Calculations on a (100) slab of lanthanum rhodium germanide (LaRhGe₃) (No. 107) (8.8 Å thick film) with DFT-PBEsol yield a DOS near E_F (about ±0.2 eV) of 0.484 states/eV per atom.

Calculations on a (100) slab of Hf-Ag compound Hf₂Ag (No. 139) (4.8 Å thick film) with DFT-PBEsol (remark: doubtful: it includes the strain energy of another functional's geometry) yield a surface energy of 2.22 J m-2.

Calculations on a sheet of 2H-TaS2 (P63/mmc) (4 layers) with DFT (LDA) yield a cleavage energy E_cl of 0.28 J m-2.

Calculations on the Hf-Sn compound Hf₄Sn₃ (No. 191) with DFT-PBEsol yield a crystal density of 11.81 g/cc, an avg. NN distance r_NN of 2.844 Å, an a-axis length of 5.732 Å, a lattice parameter c of 5.289 Å and an average nearest-neighbor distance around Sn (CN = 12) of 3.055 Å.

Calculations on the (0001) surface of ReFe3 (P63/mmc) (8.1 Å film) with DFT (r2SCAN) (remark: doubtful: it includes the strain energy of another functional's geometry) yield a surface energy of 2.28 J m-2.

Calculations on a two-dimensional (2D) nanosheet of ordered WS₀.₅SeTe₀.₅ (No. 8) (1L nanosheet) with HSE06@PBE (remark: doubtful) yield an ionisation energy of 4.90 eV.

Calculations on a neutral Se vacancy (V_Se) in MoSeTe (No. 164) (24-atom supercell, +1.2% in-plane biaxial strain, (0001)-oriented in the ordered crystal's frame) with rev-vdW-DF2 yield an average outward relaxation of the first-neighbor shell around the defect of -0.025 Å and a maximum atomic displacement in the host lattice of 0.043 Å.

With LAK, we obtain for magnesium tin zinc oxide (MgSnZn₆O₈) (No. 8) (remark: doubtful: it includes the strain energy of another functional's geometry) a formation energy from the elements of -1.79 eV per atom.

With DFT-PBE, we obtain for a neutral Te-on-Hf antisite in a sheet of HfTe2 (36-atom cell, Te-rich) (remark: doubtful: it includes the strain energy of another functional's geometry) a ΔE_f of 1.03 eV.

With DFT-PBEsol, we obtain for neutral Se on the K site (Se_K) in potassium selenide (No. 139) (24-atom supercell at +1.5% (001) epitaxial strain) a calculated widest band gap in the vicinity of the Fermi level of 1.312 eV and a calculated HOMO-LUMO energy gap ΔE_HL of 0.243 eV.

With HSE06@PBE, we obtain for the magnesium oxide (001) surface (No. 225) (10.5 Å thick film) a calculated energy gap of 5.20 eV. Measurements on bulk MgO (Fm-3m) find a band gap of 7.7 eV (approximate).

With rev-vdW-DF2, we obtain for a neutral Te vacancy (V_Te) in ordered GaTe₀.₅Se₀.₅ (No. 186) (32-site supercell, all Δμ = 0 relative to the elemental phases) a ΔE_f of 2.13 eV.

With DFT (r2SCAN), we obtain for a two-dimensional (2D) nanosheet of NbSeSBr₂ (No. 12) (N = 2 layers) a calculated energy gap of 1.35 eV.

With DFT (LDA), we obtain for a neutral C vacancy in Si2CGe (P-4m2) (under -1% of biaxial strain in the (001) plane (on the ordered crystal's own axes), 32-atom cell) a DOS near E_F (about ±0.4 eV) of 0.254 states/eV per atom.

Calculations on nickel cobalt sulfide (No. 141) with DFT-PBEsol yield a DOS near E_F (about ±0.4 eV) of 0.521 states/eV per atom.

Calculations on a two-dimensional (2D) nanosheet of AlB₃N₄ with MACE-MPA-0 (machine-learned potential) yield a formation energy from the elements of -0.99 eV per atom.